DFT-LDA gives LiAlGe [F-43m] an enthalpy of formation of -0.33 eV per atom.
HSE gives Cu2 Te4 V1 Y1 [P2/m] (remark: doubtful) a computed VBM–CBM gap of 0.38 eV.
HSE predicts that Hf6CNO [P312] (-4.5% uniaxial strain along [1-100]) has a computed VBM–CBM gap of 0.00 eV.
GGA-PBEsol gives I1 La1 Na2 O6 [R-3] (-1% equibiaxial strain in (11-20)) a computed direct gap Eg,dir of 2.869 eV.
r²SCAN gives Al2 Ga1 Ni1 Sr2 [P-6m2] a density of states within about 0.2 eV of the Fermi energy of 0.693 states/eV per atom.
In experiments on Se2 Ta1 (phase not stated), the band gap is 0 eV (a metal, no gap). HISS predicts that Se2 Ta1 [R-3m] has a computed VBM–CBM gap of 0.00 eV.
HSE06+D3(BJ) predicts that Ag1 Cl12 Nb2 [P-1] has a computed VBM–CBM gap of 0.00 eV.
r2SCANh gives Ba1 Se3 Si1 [C2/m] an average volume per atom of 29.1 A^3/atom.
MACE-MPA-0+D3(BJ) (machine-learned potential) gives Ag1 S2 Sc1 [P-4m2] an enthalpy of formation of -1.13 eV per atom.
optB88-vdW gives ordered Sn0.5Ge2.5Pb [R3m] an enthalpy of formation of 0.19 eV per atom.
GGA-PBEsol predicts that Ru5Ge [P2/m] (remark: doubtful: it relaxed to a cell whose proportions differ from the given one's by over 8%) has a θD from elastic constants of 391.7 K.
GGA-PBEsol gives Ag3 In1 Sb2 [I4/mmm] (remark: doubtful) a density of states within about 0.2 eV of the Fermi energy of 0.371 states/eV per atom.
DFT-LDA predicts that F1 H2 Na3 [I4/mmm] has an average volume per atom of 12.3 A^3/atom.
HSE gives Co1 Nb1 Pd1 [Imm2] (remark: doubtful) an average volume per atom of 14.3 A^3/atom.
GGA-PBEsol predicts that C1 Fe2 Ga2 Y1 [P4/mmm] (+1.5% equibiaxial strain in (001)) (remark: without LO-TO splitting) has an ω_max(Γ) of 494 1/cm.
WC predicts that Al1 Sb2 Ti6 [P-62m] has a density of states within about 0.2 eV of the Fermi energy of 0.496 states/eV per atom.